{"compound": "dolomite-type BaB2TiO6", "space_group": "R-3", "system": "Zr substituting for Ti, 1 in 4", "method": "SevenNet-l3i5 (machine-learned potential)", "substitution energy [eV]": -0.88}
{"compound": "Ni₃Co₈Ir₃", "space_group": "No. 156", "method": "PET-OMat-S (machine-learned potential)", "elastic tensor component C44 [GPa]": 84.03}
{"compound": "(100)-oriented zirconia surface", "space_group": "No. 137", "system": "3.6 Å thick", "method": "PBE0@PBE", "theoretical electronic band gap [eV]": 6.19, "measured": "bulk ZrO2 (tetragonal, P42/nmc): band gap 5.8 eV"}
{"compound": "RhCo", "space_group": "P-6m2", "system": "(11-20) surface, 4.0 Å film", "method": "RPBE", "work function Φ [eV]": 4.26}
{"compound": "ordered Mg₀.₂₅Cd₀.₂₅Zn₀.₅O", "space_group": "No. 6", "system": "neutral Liᵢ, 32-atom supercell, elemental reference states", "method": "GGA-PBEsol", "E_f [eV]": -0.51}
{"compound": "hexagonal WC", "space_group": "P-6m2", "system": "neutral C vacancy, 36-atom cell", "method": "GGA-PBEsol", "remark": "doubtful", "density of states N(E) averaged over approximately EF ± 0.4 eV [states/eV per atom]": 0.209}
{"compound": "(100)-oriented gallium niobate surface", "space_group": "No. 119", "system": "3.8 Å thick", "method": "BLYP", "IP [eV]": 7.62}
{"compound": "Au2S3", "space_group": "Fdd2", "system": "(010) surface, 10.6 Å film", "method": "r²SCAN", "IP [eV]": 5.36}
{"compound": "Bi₃SbS₃Te₃", "system": "neutral V_{S} (next to 5 Bi and 1 Sb) in a sheet, periodic cell with 20 atoms", "method": "RPBE", "remark": "doubtful", "E_vac − E_CBM [eV]": 4.35}
{"compound": "ordered HfSSe₀.₅Te₀.₅", "space_group": "No. 156", "system": "Bi_{Te}, 1/4 substitution", "method": "r²SCAN+D3(BJ)", "remark": "doubtful", "density of states N(E) averaged over approximately EF ± 0.4 eV [states/eV per atom]": 0.215}
{"compound": "(110)-oriented CsCl-type cobalt aluminide surface", "system": "12.0 Å thick", "method": "GGA-PBE", "remark": "doubtful: it includes the strain energy of another functional's geometry", "specific surface energy [J m-2]": 2.11}
{"compound": "monoclinic HfO2", "space_group": "P21/c", "system": "neutral O vacancy (3-fold site), 24-atom cell, Hf-rich", "method": "r²SCAN", "remark": "doubtful: it includes the strain energy of another functional's geometry", "E_f [eV]": 1.21}